Simulation summary

PtIn2Bi2Se2 (space group C2/m)
functional: r2SCAN+rVV10
Pt 5d PDOS per atom integrated over occupied states: 9.0
EF-referenced center of mass of the occupied Pt 5d partial DOS: -3.61 eV
In 5s PDOS per atom integrated over occupied states: 1.2
EF-referenced center of mass of the occupied In 5s partial DOS: -5.35 eV
In 5p PDOS per atom integrated over occupied states: 1.7
Bi 6s PDOS per atom integrated over occupied states: 1.9

CaHf4Se8 (space group R-3m)
functional: r2SCAN+rVV10
N(EF) with SOC: 0.31 per eV per atom

La2Co3Ge5 (space group Ibam)
functional: r²SCAN
mean atomic volume: 18 Å³/atom

ZrTaAu (space group P4/nmm)
functional: r²SCAN
avg. Bader vol. (Zr): 14.6 Å^3
avg. Bader vol. (Ta): 21.1 Å^3
avg. Bader vol. (Au): 22.0 Å^3